Task: estimate the transition-state theory on ωB97M-V//r2SCAN+rVV10 result for the reaction O-[C3H9Si]* + HfI4 → O-HfI3* + [C3H9Si]I at a full inhibitor layer of (dimethylamino)trimethylsilane (bound by SiMe3(NMe2) + H* → SiC3H9* + C2H7N; 2.8 per nm²), less one molecule per cell, on a-SiO2 (4.1 OH/nm²) (1.45 nm² cell, gas at 10 Pa) (remark: not checked against measurements; an unconfirmed saddle; one patch of a glass that a learned potential made; the slab has a lower form; with estimated vibrations).
Answer: lg(r_net / s⁻¹) per site, competing pathways excluded, T = 150 °C -15.2, lg(r_net / s⁻¹) per site, competing pathways excluded, T = 250 °C -12.5 and lg(r_net / s⁻¹) per site, competing pathways excluded, T = 350 °C -10.7

Q: What does optB88-vdW//rev-vdW-DF2 give for the CH2CH(C)O* + O* → CHCH(C)O* + OH* step on the (111) surface of Mo (remark: not checked against measurements)?
A: The reaction energy at infinite separation of the adsorbed species is 0.22 eV.

Task: estimate the HSE06 result for V_O + H near the interface of a-Al2O3 on a-In3GaZn2O8 (0.4 Å into the amorphous In3GaZn2O8 from interface 1) (remark: one site in one model; one charge is only metastable; the glass itself may hold the carrier; the passivant doesn't stay bonded at the defect; its depth differs with its charge; this method missed its lab check).
Answer: (+3/+1) charge transition level above the a-In3GaZn2O8 VBM 2.74 eV

Q: What does PBEsol give for the (100) 180° DW in polar Pca21-phase ZrO2 (with the tetragonal pattern reversed and the polar layers in register, at -3% biaxial strain across the polar axis) (remark: not checked against measurements)?
A: The areal energy density of the domain wall is 90 mJ/m², the barrier for the whole domain wall to move one step, with oxygen crossing the cation plane is 53.7 mJ/m² and the polarization difference across the wall, with oxygen crossing the cation plane is 127.7 μC/cm2.

Task: estimate the r2SCAN result for Mg on Ga's site next to a vacancy of O in beta-Ga2O3 (space group C2/m) (in its lowest form at each charge) (remark: not checked against measurements).
Answer: relaxation volume in charge state -1 with the Fermi level at the valence band maximum -0.3 Å3, ΔV_rel (q = -1, EF = EC) -7.6 Å3, dE_f/dε_∥ ((001) biaxial strain, tension positive, charge state -1, EF = E_VBM) 50 meV/% and dE^f/dε under [100] uniaxial tension, charge state -1, EF = EV -44 meV/%

Task: estimate the r2SCAN result for monoclinic (P21/c) Hf0.5Zr0.5O2 with Sn on 6.25% of the cation sites (stress-free, one quasi-random Hf15Zr15Sn2O64 cell) (remark: not checked against measurements).
Answer: ε∞ (mean) 4.68

Q: What does r2SCAN give for an O atom (bonded to 2 In and 1 Zn at 1.99 to 2.09 Å) in a-InGaZnO4 model prepared by cooling at 270 K/ps (defect-free, quenched sample 7) (remark: such values missed their lab check; a learned potential made the glass)?
A: The NQCC C_Q for ¹⁷O is 6.04 MHz and the EFG tensor asymmetry is 0.32.

Q: What does PBEsol give for the Ni vacancy on Ni/Si-terminated fluorite NiSi2(110) (ideal cut) (remark: the same calculation in r2SCAN missed its lab check on pure metals' adatoms; its lowest form is Si vacancy plus Si on Ni's site; which defect holds an off-stoichiometry is unsure; a lower path may exist; this ideal face wouldn't be stable in equilibrium)?
A: The Arrhenius activation energy for diffusion (formation + migration) in direction [-110], stoichiometric material at 300 °C is 1.50 eV.

Task: estimate the ωB97X-D3(BJ) result for gaseous Mo(EtCp)(CO) (name: carbonyl(ethylcyclopentadienyl)molybdenum).
Answer: zero-point vibrational energy 4.074 eV

Task: estimate the r2SCAN result for orthorhombic WB (axes c < a < b).
Answer: cell parameter a 3.161 angstrom, lattice constant b 8.458 angstrom and unit-cell edge length c 3.095 angstrom
Experimentally, WB (Cmcm) has a = 3.19 Å (oC8, on the paper's own axes).

Task: estimate the rev-vdW-DF2 result for the bond scission of adsorbed Al(C2H5)F that gives AlF* and C2H5* on the Al-terminated (110) surface of Al3Ti (remark: this method puts whole depositions too far uphill).
Answer: reaction energy at infinite separation of the adsorbed species 0.60 eV

Task: estimate the HSE06 on r2SCAN geometries result for an O atom (bonded to 2 Ga and 1 Zn; 3.72 Å from the defect) at an O vacancy (charge 0; the missing O was bonded to 1 In, 1 Ga and 2 Zn; nearest metals Zn at 1.8 Å, Ga at 2.1 Å, In at 2.5 Å, Zn at 2.6 Å and Zn at 2.9 Å) in amorphous indium gallium zinc oxide with an atomic ratio of In:Ga:Zn = 1:1:2 (remark: such values missed their lab check; a learned potential made the glass).
Answer: NQCC C_Q for ¹⁷O 4.61 MHz

Task: estimate the PBE0-D3(BJ) on r2SCAN+rVV10 geometries result for the reaction Si-O + H2O → Si-OH + H-O of one molecule with one Si-O bond in organosilicate glass (SiCOH) with CH2 as a quarter of its bridges (modelled as Si32C16O48H32) (mean over 3 typical bonds) (remark: the same calculation in r2SCAN+rVV10 missed its lab check on reaction energies; the glass is a bond-switching model).
Answer: overall reaction energy from the free gas molecule and guest-free glass to the product (negative if downhill) 0.83 eV

Q: What does r2SCAN+rVV10 give for the reaction Si-O + H2O → Si-OH + H-O of one molecule with one Si-O bond in amorphous ZrSiO4 network (at one 1.64 Å bond picked as typical, with the attacked Si bonded to 4 O, and the leaving O to 1 Si and 2 Zr at angles of 113° and 132° to the bond, in the product) (remark: a learned potential made the glass; other bonds change too)?
A: The distance between the attacked Si and the leaving O is 2.58 angstrom, the distance between the attacked Si and the O of the molecule is 1.88 angstrom, the separation between the incoming molecule's O and the transferred H is 3.86 angstrom and the d(O_leaving–H_transferred) is 0.97 angstrom.

Q: What does binary-encounter-Bethe (BEB) theory on Hartree-Fock orbitals with an ωB97M-V threshold give for gaseous Mo(NtBu)2 (name: bis(tert-butylimido)molybdenum) (remark: not checked against measurements; Hartree-Fock's electronic state may differ from DFT's; a ground state's spin is unsure)?
A: The maximum total ionisation cross section by electron impact is 29.7 Å² and the electron energy at the peak of the ionisation cross section is 75 eV.

Task: estimate the HISS result for an O-vacancy complex with 2 N in place of 2 neighboring O, near the interface between amorphous HfO2 and the amorphous In2O3 beneath it (0.6 Å into the amorphous In2O3 from interface 1) (remark: one site in one model; the defect moves or rebonds away from this site; a nearby site is lower; a lower state of another sort isn't counted; includes a wider rearrangement of the stack; an unsure charge correction; the same calculation in HSE06 missed its lab check).
Answer: (+4/+3) charge transition level above the a-In2O3 VBM 1.15 eV

Task: estimate the PBE0-D3(BJ)//ωB97X-D3(BJ) result for the gas-phase dissociative electron attachment e⁻ + WO2S → WO2 + S⁻ (remark: not checked against measurements).
Answer: thermodynamic threshold (T = 0 K) 2.43 eV

Task: estimate the a collision-limit estimate on ωB97M-V//PBE0-D3(BJ) result for the gas-phase reaction SnCl3 → SnCl2 + Cl (remark: not checked against measurements).
Answer: log₁₀ of the upper-bound high-pressure-limit rate coefficient in s⁻¹ at 200 °C -3.9, log₁₀ of the upper-bound high-pressure-limit rate coefficient in s⁻¹ at 300 °C -0.3 and log₁₀ of the upper-bound high-pressure-limit rate coefficient in s⁻¹ at 400 °C 2.1

Q: What does r2SCAN give for substitutional Ge_(1−x)As_x (Fd-3m, x = 3.12%, [As] = 1.4×10²¹ cm⁻³) (periodic array of neutral dopants, at the undoped r2SCAN lattice) (remark: not checked against measurements; rough, as the carriers share unlike valleys)?
A: The calculated shift in band-gap energy when only the dopants' lattice strain is included is -0.032 eV.

Q: What does PBE0-D3(BJ)//ωB97X-D3(BJ) give for the gas-phase dissociative ionization e⁻ + SbH → Sb + H⁺ + 2 e⁻ (remark: not checked against measurements)?
A: The thermodynamic threshold (T = 0 K) is 16.10 eV.

Q: What does transition-state theory on r2SCAN+rVV10 give for Hf(NO3)4 adsorbed on a full inhibitor layer of acetic acid (bound by AcOH → C2H3O2* + ½ H2; 6.7 per nm²) on bare Cu(111) (1.48 nm² cell, gas at 10 Pa) (remark: not checked against measurements; the adsorbed precursor has a lower state, perhaps behind a barrier; with estimated vibrations)?
A: The log10 of the equilibrium fractional coverage of the molecular (non-dissociated) precursor state at 250 °C, ignoring its reactions is -8.6.

Q: What does HSE06-D3(BJ)//r2SCAN+rVV10 give for the reaction Hf* + NbCl5(g) → [1 Nb in Hf's place, with 1 Cl adsorbed]* + HfCl4(g) at a top Hf atom (originally bonded to 6 O) on bare monoclinic HfO2(-111) (1.31 nm² cell) (remark: not checked against measurements)?
A: The reaction energy of the conversion is -1.21 eV.

Q: What does ωB97M-V//ωB97X-D3(BJ) give for the gas-phase dissociation SnHMe3⁺ → SnHMe2 + CH3⁺ (remark: not checked against measurements)?
A: The ΔE_diss(0 K) is 3.83 eV.

Q: What does DD-PBE0 on r2SCAN+rVV10 geometries give for Ruddlesden-Popper Sr3Ti2O7 with 1 La for Sr and 1 Al for Ti in 2 formula units (lowest arrangement found, stress-free, space group Amm2) (remark: not checked against measurements)?
A: The calculated energy band gap is 3.75 eV.

Task: estimate the HSE06 result for boron at the arsenic position in zinc-blende AlAs.
Answer: luminescence band width at 300 K for capture of an electron by the defect with charge -1 0.34 eV

Task: estimate the r2SCAN on r2SCAN+rVV10 geometries result for reacted XeF2 (split into Xe (with no bond to the surface) and 2 × F (on Si)) on amorphous Si3N4 (NH2: 4.3 nm⁻², NH: 4.3 nm⁻²) (coverage 0.86 per nm²) (remark: one small patch, and a learned potential made the glass; the surface is metastable, as it has a lower form; other products may be lower).
Answer: adsorbate-induced vacuum level shift relative to the adsorbate-free surface 0.44 eV

Task: estimate the optB88-vdW//rev-vdW-DF2 result for SiH3SiH adsorbed on Si-terminated tetragonal WSi2(112) (remark: the same calculation in rev-vdW-DF2 missed its lab check).
Answer: formation energy w.r.t. SiH4(g) + H2(g) -0.76 eV

Task: estimate the r2SCAN result for Ca3Pb (space group Pm-3m) (remark: the lattice has imaginary phonons at 295 K in one or more functionals).
Answer: cell parameter a 5.041 angstrom

Task: estimate the PBEsol result for the band of the Al-F stretch of F bonded to Al (the lower in wavenumber of 2 such; 2 modes per cell) on amorphous Al2O3 with 7.2 F per nm² (1.1 nm² cell) (remark: one small patch, and a learned potential made the glass).
Answer: avg. bond length (stretching bonds) 1.665 angstrom

Task: estimate the scalar-relativistic ωB97M-V result for the Ga + Re system (two neutral atoms in free space) (lowest electronic state found, spin-unrestricted) (remark: unlike r2SCAN's).
Answer: difference between the numbers of majority- and minority-spin electrons at 1.2 Å 0.00 and difference between the numbers of majority- and minority-spin electrons at 1.4 Å 2

Task: estimate the rev-vdW-DF2//r2SCAN+rVV10 result for the reaction RuO4 → RuO3* + O* at a full inhibitor layer of ethanethiol (bound by EtSH → C2H5S* + ½ H2; 6.3 per nm²) on bare ruthenium(0001) (1.57 nm² cell) (remark: not checked against measurements; the inhibitors move aside, over an unknown barrier).
Answer: reaction energy from the separated reactants to the adsorbed products -2.21 eV

Q: What does PBEsol + Boltzmann transport with a constant mean free path give for NaMo6Se8 (space group R-3) (r2SCAN structure) (remark: the same calculation in r2SCAN missed its lab check)?
A: The initial slope dρ_H/dB of the ordinary Hall resistivity for B ∥ a at 295 K (negative if electron-like) is 8.56 ×10⁻¹⁰ m³/C, the ordinary weak-field Hall coefficient at 295 K with the field along the c axis (negative for electron-like carriers) is 0.753 ×10⁻¹⁰ m³/C and the orientation-averaged normal Hall coefficient at 295 K (low field, negative for n-type conduction) is 5.96 ×10⁻¹⁰ m³/C.